Y2TeH4 (R-3m), on the lattice of La2TeH4 by MACE-MPA-0 (machine-learned potential) (remark: without LO-TO splitting) => highest phonon wavenumber at q = 0 (without LO–TO splitting) 939 cm-1